First-principles data

Boltzmann equation in r2SCAN predicts that SrBe3O4 in P-62c (temperature: 300) has a mean lattice thermal conductivity in r2SCAN at 300 K of 9.11 W/(m K), a lattice thermal conductivity in its worst direction at 300 K by the Boltzmann equation in r2SCAN of 8.84 W/(m K), a ratio of the best direction's lattice thermal conductivity to the worst's at 300 K by the Boltzmann equation in r2SCAN of 1.05, a mean width of the phonons, as a share of their frequency, in r2SCAN at 300 K of 1.8 % and a share of the lattice thermal conductivity that is tunnelling between modes at 300 K by the Boltzmann equation in r2SCAN of 5.21 %.
r2SCAN with the gap of HSE06, with independent particles gives Mg3Al4C4S in P6_3/mmc a film's extinction coefficient k at 633 nm of 0.00 and a film's refractive index n at 633 nm of 2.71.
PBEsol, with HSE06's band energies predicts that LiHoS2 in P-42_1m has a weighted electron mobility, the mobility times the density-of-states mass to the power 3/2 of 20 cm²/(V s) and an electron mobility along c of 71 cm²/(V s).
r2SCAN+rVV10 gives GeS2 (germanium(IV) sulfide) in Cmc2_1 a density of 3.26 g/cm³, an energy above competing phases of 30 meV/atom and a cohesive energy of 3.77 eV/atom. Measurements on GeS2 (phase not stated) find a density of 3.01 g/cm³ and a cohesive energy of 3.63 eV per atom (heats of formation).
HSE06 predicts that LiAl4O5(OH)3 in R3m has a computed band gap of 7.44 eV.
r2SCAN gives BaEuF4 in P2_1/m an energy of formation of -4.11 eV per atom.
r2SCAN gives the (0001) surface of Na3BaCa3 in P-6m2 a surface energy of 0.33 J/m².
r2SCAN+rVV10 gives orange mercury(II) iodide in P4_2/nmc a bulk modulus of 14 GPa. Experiment gives HgI2 (tetragonal, P42/nmc) a bulk modulus of 15.08 GPa (293 K, adiabatic, Hill average of single-crystal elastic constants, ultrasonic pulse).
strained cells' levels (r2SCAN, without spin-orbit coupling) predicts that ordered CdTe0.25Se0.75 in Pmm2 has an electrons' deformation potential of 4.2 eV.
HSE06 predicts that ZnBe2O3 in Cmc2_1 has an energy of formation of -2.40 eV per atom.
AMSET without the carriers' screening of phonons (r2SCAN's bands fitted to HSE06's, with spin-orbit coupling) predicts that MgTe in P63/mmc (temperature: 900, bands: hse06, carriers: electrons, doping: 19) has a mobility of electrons at 900 K by AMSET of 28 cm²/(V s), a mobility of electrons at 900 K by AMSET along the second-best axis of 27 cm²/(V s), a share of polar phonons in the pure crystal's scattering of electrons at 900 K of 99 %, a rate at which polar phonons scatter electrons in the pure crystal at 900 K of 231.8 per ps, a mobility with 10¹⁹ electrons per cm³ at 900 K by AMSET of 27 cm²/(V s) and a conductivity with 10¹⁹ electrons per cm³ at 900 K by AMSET of 43 S/cm.
r2SCAN predicts that LaTaO4 (lanthanum orthotantalate) in P2/c has a bulk modulus of 146 GPa.
r2SCAN+rVV10 gives Ge4Te3Se in R3m an energy of formation of -0.07 eV per atom.
r2SCAN+rVV10 predicts that the (311) surface of SbBr4 in Fd-3m has a surface energy of 0.09 J/m².
strained cells' stresses (r2SCAN+rVV10) predicts that Cu6HfTaTe7I in R3m (temperature: 300, bands: hse06, carriers: electrons, doping: 19) has a longitudinal modulus, as AMSET was given it of 64 GPa.
r2SCAN predicts that Ba2SiSb4 in P-1 has a net moment of 0.00 μB per atom.
r2SCANh gives Na2AgAuS2 in C2/m a volume of 21.6 Å³ per atom.
HSE06 gives Zn4SeS3 in P-43m a computed least direct gap of 2.95 eV, a computed band gap with spin-orbit coupling of 2.89 eV, a density of 4.37 g/cm³ and an energy above competing phases of 8 meV/atom.
r2SCAN+U predicts that Ca2CuTeO6 in P-1 has a bulk modulus of 126 GPa.
r2SCAN+rVV10 predicts that Li2CdZnBi2 in P-4m2 has a volume of 24.6 Å³ per atom.
r2SCAN predicts that Li2Pt3Ge in P-3m1 has a net moment of 0.00 μB per atom.
r2SCAN gives Y7In3N2 in Cmmm a width of the hyperbolic range of photon energy of 0.00 eV, a chroma C* of 2, a lightness L* of 76, a redness a* of 2, a yellowness b* of 0.0 and a least plasma energy over polarisations of 1.94 eV.
HSE06 predicts that ScNb3O6 in P-62m has an energy of formation of -2.82 eV per atom.
r2SCAN+rVV10 predicts that BiTe2 in C2/m (no spin) has a volume of 35.0 Å³ per atom.
r2SCAN gives CuAu2NbTeSe3 in Cm a volume of 26.7 Å³ per atom.
r2SCAN gives K2LiAsO4 in Pbca an energy of formation of -1.90 eV per atom.
r2SCAN+rVV10 predicts that Zr2Te3 in R-3 has a spin polarisation of the current, negative for the minority spin of 0.00 %, a root-mean-square Fermi velocity of 3.97 10⁵ m/s, a lowest plasma frequency of any direction of 0.82 eV, a resistivity times mean free path of 32.3 10⁻¹⁶ Ω m², a resistivity times mean free path, along the best axis of 22.5 10⁻¹⁶ Ω m² and a resistivity times mean free path, along the worst axis of 240.2 10⁻¹⁶ Ω m².
HSE06 gives (NO)(PF6) in P-1 a computed least direct gap of 4.89 eV.
r2SCAN with independent particles and HSE06's gap, where absorption reaches 1 per μm gives BP (boron monophosphide) in P6_3/mmc (remark: by direct transitions alone, 0.13 eV above the indirect gap) a photon energy at which absorption reaches 1 per μm of 1.29 eV.
the Bethe-Salpeter equation (on r2SCAN's bands) gives Ba2BiSbO6 in R-3 a binding energy of the lowest singlet exciton by the Bethe-Salpeter equation of 0.370 eV, a height of the lowest singlet exciton above the lowest triplet of 143.2 meV, a best-polarised oscillator strength of the first bright exciton of 5.3 per nm³, a total oscillator strength of the first bright exciton of 3.51 per nm³, a separation of the lowest singlet from the first that isn't dark of 0.000 meV and a separation of the first bright exciton from the lowest singlet of 0.000 meV.
r2SCAN predicts that Na2NiBeGa4As3 in P6_3/mmc has a density of 4.92 g/cm³, an energy above competing phases of 27 meV/atom, a cohesive energy of 3.22 eV/atom and a states at Fermi level of 0.08 per eV per atom.
r2SCAN gives NiGeTe in Pca2_1 a computed band gap of 0.00 eV.